Computed values

- ilmenite-type ZnSnO3 (R-3), +3% biaxial strain in the (0001) plane: PET-OMat-S (machine-learned potential) mean atomic volume 12.3 A^3/atom